## solid Cd2(C12H28NP2Se2)2(Me)2 (C12H28NP2Se2 has SMILES CC(C)P(=[Se])(N=P([Se-])(C(C)C)C(C)C)C(C)C), crystal of discrete molecules packed in P-1, 1 f.u. in the primitive cell
r2SCAN-D4//rev-vdW-DF2 results
remark: the same calculation in rev-vdW-DF2 missed its lab check on differences between like compounds; melting and decomposition are ignored; this method overstates metal-organics' vapor pressures, on average over tenfold
log10 of the vapor pressure in Pa (25 °C): -5.6
log10 of the vapor pressure in Pa (150 °C): 1.3
log10 of the vapor pressure in Pa (200 °C): 3.1
log10 of the vapor pressure in Pa (250 °C): 4.5
sublimation temperature at a vapor pressure of 1 Torr: 444 K

## solid Fe(C5H3BrI)(C5H5) (C5H3BrI has SMILES Brc1c[cH-]cc1I), molecular crystal, space group P212121, 4 formula units per primitive cell
r2SCAN-D4//rev-vdW-DF2 results
remark: the same calculation in rev-vdW-DF2 missed its lab check on differences between like compounds; melting and decomposition are ignored; this method overstates metal-organics' vapor pressures, on average over tenfold
log10 of the vapor pressure in Pa (25 °C): 1.3
log10 of the vapor pressure in Pa (50 °C): 2.4
log10 of the vapor pressure in Pa (100 °C): 4.2
log10 of the vapor pressure in Pa (150 °C): 5.5
sublimation temperature at a vapor pressure of 1 Torr: 317 K

## solid Cu(C4H2Cl6N3)2 (C4H2Cl6N3 has SMILES N=C(N=C([NH-])C(Cl)(Cl)Cl)C(Cl)(Cl)Cl), crystal of discrete molecules packed in P-1, 1 f.u. in the primitive cell
r2SCAN+rVV10//rev-vdW-DF2 results
remark: the same calculation in rev-vdW-DF2 missed its lab check on differences between like compounds; melting and decomposition are ignored; a very soft mode may overstate the entropy and pressure
log10 of the vapor pressure in Pa (200 °C): -0.7

## Ga2(C3H7S)6 molecular crystal, where C3H7S is SMILES CC(C)[S-], molecular crystal, space group P-1, 1 formula unit per primitive cell, hypothetical structure derived from the Al analogue, idealized ordered version of a disordered crystal
PBE0-D4//rev-vdW-DF2 results
remark: the same calculation in rev-vdW-DF2 missed its lab check on differences between like compounds; melting and decomposition are ignored; this method overstates metal-organics' vapor pressures, on average over tenfold
log10 of the vapor pressure in Pa (25 °C): -4.2
log10 of the vapor pressure in Pa (125 °C): 1.9
log10 of the vapor pressure in Pa (175 °C): 3.9
log10 of the vapor pressure in Pa (225 °C): 5.5
sublimation temperature at a vapor pressure of 1 Torr: 404 K

## solid Re(Et)O3, 4 formula units per primitive cell of the P21/c molecular crystal
r2SCAN-D4//rev-vdW-DF2 results
remark: the same calculation in rev-vdW-DF2 missed its lab check on differences between like compounds; melting and decomposition are ignored; this method overstates metal-organics' vapor pressures, on average over tenfold
log10 of the vapor pressure in Pa (-50 °C): -1.9
log10 of the vapor pressure in Pa (0 °C): 1.2
log10 of the vapor pressure in Pa (25 °C): 2.3
log10 of the vapor pressure in Pa (50 °C): 3.2
sublimation temperature at a vapor pressure of 1 Torr: 294 K

## solid-phase SbBr3, molecular solid crystallizing in Pnma with 4 formula units in the primitive cell
PBE0-D4//rev-vdW-DF2 results
remark: the same calculation in rev-vdW-DF2 missed its lab check on differences between like compounds; melting and decomposition are ignored; the crystal's vibrations may need more k-points
log10 of the vapor pressure in Pa (25 °C): -0.6
log10 of the vapor pressure in Pa (50 °C): 0.5
log10 of the vapor pressure in Pa (100 °C): 2.3
log10 of the vapor pressure in Pa (150 °C): 3.7
sublimation temperature at a vapor pressure of 1 Torr: 367 K

## solid Cd(diglyme)(hfac)2, 4 formula units per primitive cell of the P-1 molecular crystal
rev-vdW-DF2 results
remark: this method missed its lab check on differences between like compounds; melting and decomposition are ignored; this method overstates metal-organics' vapor pressures, on average over tenfold; this functional's sublimation energies depend on the pseudopotentials
log10 of the vapor pressure in Pa (25 °C): -3.2
log10 of the vapor pressure in Pa (75 °C): 0.1
log10 of the vapor pressure in Pa (125 °C): 2.6
log10 of the vapor pressure in Pa (175 °C): 4.5
sublimation temperature at a vapor pressure of 1 Torr: 388 K

## condensed-phase (solid) Ga(iPr-guan)3, molecular solid, space group: P-1, formula units per primitive cell: 2, packing: hypothetical, from the In analog
r2SCAN+rVV10//rev-vdW-DF2 results
remark: the same calculation in rev-vdW-DF2 missed its lab check on differences between like compounds; melting and decomposition are ignored
log10 of the vapor pressure in Pa (25 °C): -9.5
log10 of the vapor pressure in Pa (175 °C): -0.5
log10 of the vapor pressure in Pa (225 °C): 1.3
log10 of the vapor pressure in Pa (275 °C): 2.7
sublimation temperature at a vapor pressure of 1 Torr: 527 K

## solid W(C5H4CMe3)2H2, molecular solid, space group: P-1, formula units per primitive cell: 2, packing: hypothetical, from the Mo analog
r2SCAN-D4//rev-vdW-DF2 results
remark: the same calculation in rev-vdW-DF2 missed its lab check on differences between like compounds; melting and decomposition are ignored; this method overstates metal-organics' vapor pressures, on average over tenfold
log10 of the vapor pressure in Pa (25 °C): -0.9
log10 of the vapor pressure in Pa (75 °C): 1.6
log10 of the vapor pressure in Pa (125 °C): 3.6
log10 of the vapor pressure in Pa (175 °C): 5.0
sublimation temperature at a vapor pressure of 1 Torr: 359 K

## solid Ti(C5H4tBu)2Cl2, molecular crystal, space group P212121, 4 formula units per primitive cell
r2SCAN+rVV10//rev-vdW-DF2 results
remark: the same calculation in rev-vdW-DF2 missed its lab check on differences between like compounds; melting and decomposition are ignored
log10 of the vapor pressure in Pa (25 °C): -8.5
log10 of the vapor pressure in Pa (200 °C): 0.7
log10 of the vapor pressure in Pa (250 °C): 2.2
log10 of the vapor pressure in Pa (300 °C): 3.4
sublimation temperature at a vapor pressure of 1 Torr: 522 K